{"compound": "InAl3As4", "space_group": "P-43m, cubic", "system": "Cd at the In position (CdIn), ordered phase of the alloy", "method": "r2SCAN", "shortest Cd–As bond length, q = 0 [Å]": 2.59, "cadmium displacement from the lattice site in the 0 charge state [Å]": 0.04, "shortest Cd–As bond length, q = -1 [Å]": 2.61, "cadmium displacement from the lattice site in the -1 charge state [Å]": 0.00}